DFT results

| crystal | symmetry | case | theory | remark | result | measured |
|---|---|---|---|---|---|---|
| (11-20) rhombohedral CoAg surface | R-3m, rhombohedral | 5.4 Å film | MACE-MPA-0 (machine-learned potential) | - | E_surf 1.02 J/m2 | - |
| cubic Ti4GeC3 | P-43m, cubic | substitutional P impurity at the Ge site (P_{Ge}), 1 in 4 | LDA | - | energy of substitution -2.33 eV | - |
| monoclinic NbPSe | C2/m, monoclinic | - | PBE | - | D(E) averaged from about 0.4 eV below to about 0.4 eV above EF 0.490 states/eV per atom | - |
| CdZnIn4O8 | F-43m | N substituting for O (next to 3 In and 1 Zn), 12.5% N | TASK | - | total spin magnetic moment of the cell 1 Bohr magnetons; maximum site-projected spin moment 0.304 Bohr magnetons | - |
| hexagonal WSSe | P-6m2, hexagonal | substitutional Br impurity at the Se site (Br_{Se}) (site 2 of 2), 1 in 16 | r2SCAN+D3(BJ) | - | unit-cell parameter a 3.225 Å; cell parameter along the c axis 25.66 Å; mean distance between the dopant and its 3 nearest neighbours 2.633 Å; relative change in volume per atom 0.283 % | - |
| monoclinic ScInNb2S4Se4 | Cm, monoclinic | - | PBE+D3(BJ) | - | formation energy from the elements -0.93 eV per atom | - |
| (100) tetragonal LaScTe surface | P4/nmm, tetragonal | 4.4 Å film | r2SCAN | - | E_surf 0.93 J/m2 | - |
| (110) cubic boron arsenide surface | F-43m, cubic | 13.5 Å film | LAK | - | IP 5.35 eV | - |
| (11-20) rhombohedral CdInAlO4 surface | R3m, rhombohedral | 8.3 Å film | PBE+D3 | - | E_vac − E_CBM 4.68 eV | - |
| tetragonal FePdNi2 | I4/mmm, tetragonal | - | PBEsol | - | total magnetic moment per atom 1.09 Bohr magnetons per atom | - |
| (10-10) wurtzite indium arsenide surface | P6_3mc, hexagonal | 14.9 Å film | PBE+D3(BJ) | - | IP 4.82 eV | InAs (F-43m): ionisation energy 5.3 eV (photoemission threshold) |
| tetragonal IrPtNiAl3 | P4mm, tetragonal | neutral vacancy on the Al sublattice (V_{Al}) (next to 6 Al, 4 Ir and 4 Ni), 24-atom cell, from the pure elements | PBEsol | doubtful | formation enthalpy 2.69 eV | - |
| CuGaS2 | Pmn21 | - | PBE+D3(BJ) | - | D(E) averaged from about 0.4 eV below to about 0.4 eV above EF 0.051 states/eV per atom | - |
| InGaSe2 | R3m | sheet, 1 layer | HSE06@PBE | - | computed band gap Eg 2.35 eV | - |
| Ti2GeSi3 | P2 | Nb substituting for Ti (next to 2 Ge and 8 Si), 25% Nb | PBEsol | - | D(E) averaged from about 0.4 eV below to about 0.4 eV above EF 0.291 states/eV per atom | - |
| (100) monoclinic Co2GeSi surface | P2_1, monoclinic | 4.5 Å film | PBE | - | WF 4.53 eV | - |